According to r2SCAN ΔSCF on r2SCAN+rVV10 geometries, a Ga atom (bonded to 3 F, and to O of the surface) of intact adsorbed GaF3 on α-cristobalite SiO2 (101) with silanol number α_OH = 4.9 nm⁻² (single silanols) (adsorbate coverage of 0.61 per nm²) (remark: its lab check passed, but had no case like this; its calibration, in a metal, may not carry over) has a core-level Ga 2p3/2 binding energy (from the vacuum level of the adsorbate-free surface, calibrated to one measured line) of 1124.87 eV. According to r2SCAN ΔSCF on r2SCAN+rVV10 geometries, a surface Ga atom (bonded to H and 3 O; 1.9 Å below the adsorbate-free surface's top heavy atom) beside reacted SiH(NMe2)3 (split into C6H18N3Si (on O and Zn) and H (on Ga)) on bare a-InGaZnO4 surface (adsorbate coverage of 0.86 per nm²) (remark: its lab check passed, but had no case like this; one small patch, and a learned potential made the glass; its calibration, in a metal, may not carry over; other products may be lower) has a core-level Ga 2p3/2 binding energy (from the vacuum level of the adsorbate-free surface, calibrated to one measured line) of 1122.87 eV. At the HSE06 ΔSCF on r2SCAN+rVV10 geometries level, a Ga atom (bonded to 3 C, and to O of the surface) of intact adsorbed GaMe3 on a-Al2O3 (7.2 OH/nm²) (adsorbate coverage of 0.90 per nm²) (remark: its lab check passed, but had no case like this; one small patch, and a learned potential made the glass; the surface is metastable, as it has a lower form; its calibration, in a metal, may not carry over; a bond of the surface opens) shows a core-level Ga 2p3/2 binding energy (from the vacuum level of the adsorbate-free surface, calibrated to one measured line) of 1120.95 eV. According to r2SCAN ΔSCF on r2SCAN+rVV10 geometries, a surface Ga atom (bonded to 3 As, and to C of the adsorbate; 0.1 Å below the adsorbate-free surface's top heavy atom) beside reacted GaMe3 (split into C2H6Ga (on As) and CH3 (on Ga)) on clean GaAs(110) (adsorbate coverage of 0.74 per nm²) (remark: its lab check passed, but had no case like this; its calibration, in a metal, may not carry over; other products may be lower) has a core-level Ga 2p3/2 binding energy (from the vacuum level of the adsorbate-free surface, calibrated to one measured line) of 1121.42 eV. At the PBEsol ΔSCF on r2SCAN+rVV10 geometries level, a surface Ga atom (bonded to 3 N and Cl; 2.1 Å below the surface's top heavy atom; one of 12 alike) of GaN(0001), with three Cl for every four top Ga atoms (remark: its lab check passed, but had no case like this; the slab has an unscreened polarization field; its calibration, in a metal, may not carry over) shows a core-level Ga 2p3/2 binding energy (from the vacuum level, calibrated to one measured line) of 1123.61 eV. According to HSE06 ΔSCF on r2SCAN+rVV10 geometries, a Ga atom (in C4H10Ga; bonded to 2 C, and to Si of the surface) of reacted GaEt3 (split into C4H10Ga (on Si) and C2H5 (on Si)) on clean Si(100)-p(2×2) with buckled dimers (adsorbate coverage of 0.85 per nm²) (remark: its lab check passed, but had no case like this; its calibration, in a metal, may not carry over; other products may be lower) has a core-level Ga 2p3/2 binding energy (from the vacuum level of the adsorbate-free surface, calibrated to one measured line) of 1121.87 eV. At the r2SCAN ΔSCF on r2SCAN+rVV10 geometries level, a Ga atom (in C4H10Ga; bonded to 2 C, and to 2 N of the surface) of the adsorbed product of the step N-H* + GaEt3 → N-GaEt2* + C2H6 on β-Si3N4(0001) slab terminated by 6.0 NH2 and 6.0 NH per square nanometer of surface (adsorbate coverage of 0.67 per nm²) (remark: its lab check passed, but had no case like this; its calibration, in a metal, may not carry over; the product may have lower forms) shows a core-level Ga 2p3/2 binding energy (from the vacuum level of the adsorbate-free surface, calibrated to one measured line) of 1120.32 eV.